Computed values

RbSTeY (R3m) by EV93 → hole effective mass m_h* harmonically averaged over directions 0.487 m_e
Ba2O5Sb2 (P2_1/c) by DFT (LDA) (remark: doubtful) → hole effective mass m_h* harmonically averaged over directions 1.421 m_e
Ag2CaS2Se2Si (C2) by r2SCAN+D3(BJ) → hole effective mass m_h* harmonically averaged over directions 0.363 m_e, energy of mixing ΔE_mix (reference states: CaAg2SiSe4 and CaAg2SiS4, both in space group I222) 5.337 meV/atom
LiAgZnGeTe4 (I-4) by MS-PBEl → hole effective mass m_h* harmonically averaged over directions 0.209 m_e
GaInSe3 (Cc) by rev-vdW-DF2 → hole effective mass m_h* harmonically averaged over directions 0.290 m_e
AlAs4Sb3 (P3m1) by DFT-r2SCAN (remark: doubtful: it relaxed to a cell whose proportions differ from the given one's by over 8%) → hole effective mass m_h* harmonically averaged over directions 0.540 m_e
BaBr5ClPb2 (Cm) by DFT-r2SCAN (remark: doubtful) → hole effective mass m_h* harmonically averaged over directions 4.652 m_e
InAl4N5 (Imm2) by DFT (LDA) → hole effective mass m_h* harmonically averaged over directions 1.066 m_e
Cd2HgTe4Zn (Cm) by DFT-r2SCAN → hole effective mass m_h* harmonically averaged over directions 0.162 m_e
IrKS2 (R-3m) by WC → hole effective mass m_h* harmonically averaged over directions 0.865 m_e
LiN2Ta (I-42d) by DFT-r2SCAN → hole effective mass m_h* harmonically averaged over directions 1.598 m_e
BrCaClCs2I2 (Immm) by DFT-r2SCAN (remark: doubtful) → hole effective mass m_h* harmonically averaged over directions 1.453 m_e
Al2Mg2O5 (Ima2) by DFT-PBEsol (remark: doubtful) → hole effective mass m_h* harmonically averaged over directions 1.354 m_e
Cl6CuLiSr (P312) by DFT-PBEsol (remark: doubtful: the gap is so narrow that the bands may be inverted) → hole effective mass m_h* harmonically averaged over directions 2.628 m_e
Al2SSe2 (I4_1md) by r2SCAN+rVV10 → hole effective mass m_h* harmonically averaged over directions 0.530 m_e
AlAsGa3PSb2 (Pm) by rSCAN (remark: doubtful) → hole effective mass m_h* harmonically averaged over directions 0.275 m_e
BaS2Se4Sr5 (C2/m) by DFT-PBEsol → hole effective mass m_h* harmonically averaged over directions 0.502 m_e, polycrystalline shear modulus in the Voigt-Reuss-Hill approximation 29.17 GPa, VRH Young's modulus 72.40 GPa, highest Γ-point phonon frequency of the simulation cell 199.5 cm^-1, energy of mixing ΔE_mix (reference states: Ba3SSe2 and Sr3SSe2, both in space group Immm) 8.085 meV/atom, Poisson's ratio (Voigt–Reuss–Hill average) 0.241
La2O2S3Sr2 (C2/m) by DFT-PBEsol (remark: doubtful) → hole effective mass m_h* harmonically averaged over directions 1.586 m_e
Ba5SrSe2Te4 (C2/m) by DFT-PBEsol → hole effective mass m_h* harmonically averaged over directions 0.392 m_e, polycrystalline shear modulus in the Voigt-Reuss-Hill approximation 19.71 GPa, VRH Young's modulus 49.73 GPa, highest Γ-point phonon frequency of the simulation cell 129.1 cm^-1, energy of mixing ΔE_mix (reference states: Sr3SeTe2 and Ba3SeTe2, both in space group Immm) 6.900 meV/atom, Poisson's ratio (Voigt–Reuss–Hill average) 0.261
AsN6Sb (R3) by DFT-r2SCAN → hole effective mass m_h* harmonically averaged over directions 0.512 m_e
AlLaO6W (P312) by DFT-PBEsol (remark: doubtful) → hole effective mass m_h* harmonically averaged over directions 1.662 m_e
CdCu2S2SiTe2 (C2) by DFT-PBEsol → hole effective mass m_h* harmonically averaged over directions 0.217 m_e, polycrystalline shear modulus in the Voigt-Reuss-Hill approximation 26.09 GPa, VRH Young's modulus 69.46 GPa, Poisson's ratio (Voigt–Reuss–Hill average) 0.331, v_L (polycrystal) 4.380 km s⁻¹
Ba2GaO6Ta (P4/mmm) by DFT-r2SCAN (remark: doubtful) → hole effective mass m_h* harmonically averaged over directions 1.465 m_e
Cd2MgS4Zn (P-42m) by DFT-PBEsol → hole effective mass m_h* harmonically averaged over directions 0.400 m_e, polycrystalline shear modulus in the Voigt-Reuss-Hill approximation 20.83 GPa, VRH Young's modulus 56.43 GPa, highest Γ-point phonon frequency of the simulation cell 342.4 cm^-1, energy of mixing ΔE_mix (reference states: Mg3ZnS4 and Cd3ZnS4, both in space group P-43m) -0.166 meV/atom, Poisson's ratio (Voigt–Reuss–Hill average) 0.354
O8PbSi2Sn (Cmmm) by DFT-PBEsol → hole effective mass m_h* harmonically averaged over directions 1.425 m_e, polycrystalline shear modulus in the Voigt-Reuss-Hill approximation 107.2 GPa, VRH Young's modulus 277.1 GPa, Poisson's ratio (Voigt–Reuss–Hill average) 0.292, v_L (polycrystal) 7.327 km s⁻¹
Bi2Ca2SSr2 (I4/mmm) by TASK → hole effective mass m_h* harmonically averaged over directions 0.411 m_e
Mg3HfZr2Ir3Al3 (Imm2) by vdW-DF3-opt1 (remark: doubtful) → hole effective mass m_h* harmonically averaged over directions 0.616 m_e
AlAsGa4In2Sb6 (Cm) by HISS → hole effective mass m_h* harmonically averaged over directions 0.219 m_e, energy of mixing ΔE_mix (reference states: Ga6AlAsSb6 and In6AlAsSb6, both in space group Imm2) 7.126 meV/atom
AgBGeO4 (I-4) by DFT-PBEsol (remark: doubtful) → hole effective mass m_h* harmonically averaged over directions 2.963 m_e
RbRhSe2 (R3m) by DFT-PBEsol → hole effective mass m_h* harmonically averaged over directions 1.203 m_e, polycrystalline shear modulus in the Voigt-Reuss-Hill approximation 29.63 GPa, VRH Young's modulus 76.00 GPa, elastic constant C11 112.2 GPa, elastic constant C12 44.60 GPa
AlAs2Y (P3m1) by DFT-r2SCAN (remark: doubtful) → hole effective mass m_h* harmonically averaged over directions 1.237 m_e
BrSbZn2 (P-4m2) by DFT-PBEsol (remark: doubtful) → hole effective mass m_h* harmonically averaged over directions 0.318 m_e